Simulation summary

[r2SCAN] amorphous InGaZnO4, Ga atom (bonded to 4 O; 2.91 Å from the defect) at interstitial H (charge -1; as H on metal; nearest metals Zn at 1.7 Å, In at 1.8 Å, Ga at 2.9 Å, Zn at 3.0 Å and In at 3.2 Å) (remark: such values missed their lab check; a learned potential made the glass; usually not the lowest form at this charge; includes a lasting rearrangement of the glass; the sign means little, as η is near 1): nuclear quadrupole coupling constant C_Q of ⁷¹Ga = -7.3 MHz, asymmetry parameter η of the electric field gradient tensor = 0.97